Calculations on an O atom (neighbours Ga at 1.85 Å (which has 4 O), Ga at 1.85 Å (4 O), Ga at 2.02 Å (5 O)) in Ga2O3 with an amorphous structure (undefected host, quenched structure no. 2, broadening width 1 eV, energies corrected to reproduce the experimental peak in ZnO) with r²SCAN with a full core hole (remark: not checked against measurements; a learned potential made the glass) yield a peak cross-section of the O K-edge absorption (1st of 2 peaks) of 1.41 Mb and a peak cross-section of the O K-edge absorption (2nd of 2 peaks) of 0.68 Mb. With r²SCAN with a full core hole, we obtain for an O atom (neighbours Zn at 2.08 Å (which has 5 O), Zn at 2.09 Å (5 O), In at 2.10 Å (5 O), In at 2.12 Å (5 O)) in amorphous In-Zn oxide (In:Zn = 1:3) (defect-free, quenched sample 2, 1 eV broadening, energy scale calibrated to ZnO's measured peak) (remark: not checked against measurements; a learned potential made the glass) a peak cross-section of the O K-edge absorption (1st of 2 peaks) of 0.71 Mb and a peak cross-section of the O K-edge absorption (2nd of 2 peaks) of 0.93 Mb. With r²SCAN with a full core hole, we obtain for an O atom (neighbours Ga at 1.86 Å (which has 4 O), Zn at 1.98 Å (4 O), Zn at 2.24 Å (4 O), In at 2.25 Å (5 O); 2.43 Å from the defect) at an O vacancy (charge +2; the missing O was bonded to 2 In, 1 Ga and 1 Zn; nearest metals Ga at 2.1 Å, In at 2.4 Å, Zn at 2.6 Å, In at 2.8 Å and Zn at 3.2 Å) in InGaZnO4 with an amorphous structure (1 eV broadening, energies calibrated against the measured ZnO peak) (remark: not checked against measurements; a learned potential made the glass; includes a lasting rearrangement of the glass) a peak cross-section of the O K-edge absorption (1st of 3 peaks) of 1.17 Mb, a peak cross-section of the O K-edge absorption (2nd of 3 peaks) of 0.65 Mb and a peak cross-section of the O K-edge absorption (3rd of 3 peaks) of 0.34 Mb. Calculations on an O atom (of a hydroxyl; neighbours Zn at 2.08 Å (which has 4 O), In at 2.17 Å (5 O), In at 2.31 Å (5 O); H at 1.009 Å; 1.01 Å from the defect) at interstitial H (charge +1; as a hydroxyl; nearest metals Zn at 2.4 Å, In at 2.5 Å, In at 2.6 Å, In at 2.7 Å and In at 2.7 Å) in amorphous 4:1:1 indium-gallium-zinc oxide (1 eV broadening, energies calibrated against the measured ZnO peak) with r²SCAN with half a core hole (remark: not checked against measurements; a learned potential made the glass) yield a peak cross-section of the O K-edge absorption (1st of 2 peaks) of 0.54 Mb and a peak cross-section of the O K-edge absorption (2nd of 2 peaks) of 1.57 Mb. With r²SCAN with a full core hole, we obtain for an O atom (neighbours In at 2.07 Å (which has 5 O), In at 2.08 Å (6 O), In at 2.09 Å (5 O)) in In2O3 with an amorphous structure (undefected host, quenched structure no. 2, broadening width 1 eV, energies corrected to reproduce the experimental peak in ZnO) (remark: not checked against measurements; a learned potential made the glass) a peak cross-section of the O K-edge absorption (1st of 2 peaks) of 0.96 Mb and a peak cross-section of the O K-edge absorption (2nd of 2 peaks) of 0.86 Mb. Calculations on an O atom (neighbours In at 2.09 Å (which has 5 O), In at 2.11 Å (5 O), In at 2.15 Å (5 O); 1.93 Å from the defect) at an O vacancy (charge +2; the missing O was bonded to 4 In; nearest metals In at 2.1 Å, In at 2.4 Å, In at 2.5 Å, In at 2.6 Å and Zn at 3.7 Å) in amorphous 5:1:3 indium-gallium-zinc oxide (1 eV broadening, energies calibrated against the measured ZnO peak) with r²SCAN with half a core hole (remark: not checked against measurements; a learned potential made the glass) yield a peak cross-section of the O K-edge absorption (1st of 3 peaks) of 1.08 Mb, a peak cross-section of the O K-edge absorption (2nd of 3 peaks) of 0.78 Mb and a peak cross-section of the O K-edge absorption (3rd of 3 peaks) of 0.63 Mb. Calculations on an O atom (neighbours Zn at 2.05 Å (which has 4 O), In at 2.16 Å (5 O), In at 2.32 Å (5 O), In at 2.32 Å (5 O)) in amorphous 2:1:2 indium-gallium-zinc oxide (undefected host, quenched structure no. 1, broadening width 1 eV, energies corrected to reproduce the experimental peak in ZnO) with LAK with a full core hole on r²SCAN geometries (remark: not checked against measurements; a learned potential made the glass) yield a peak cross-section of the O K-edge absorption (1st of 5 peaks) of 1.07 Mb, a peak cross-section of the O K-edge absorption (2nd of 5 peaks) of 0.53 Mb, a peak cross-section of the O K-edge absorption (3rd of 5 peaks) of 0.57 Mb, a peak cross-section of the O K-edge absorption (4th of 5 peaks) of 0.57 Mb and a peak cross-section of the O K-edge absorption (5th of 5 peaks) of 0.44 Mb. With LAK with a full core hole on r²SCAN geometries, we obtain for an O atom (neighbours In at 2.02 Å (which has 5 O), In at 2.06 Å (6 O), In at 2.09 Å (6 O)) in amorphous 3:1:1 indium-gallium-zinc oxide (undefected host, quenched structure no. 4, broadening width 1 eV, energies corrected to reproduce the experimental peak in ZnO) (remark: not checked against measurements; a learned potential made the glass) a peak cross-section of the O K-edge absorption (1st of 4 peaks) of 0.98 Mb, a peak cross-section of the O K-edge absorption (2nd of 4 peaks) of 0.48 Mb, a peak cross-section of the O K-edge absorption (3rd of 4 peaks) of 0.58 Mb and a peak cross-section of the O K-edge absorption (4th of 4 peaks) of 0.45 Mb.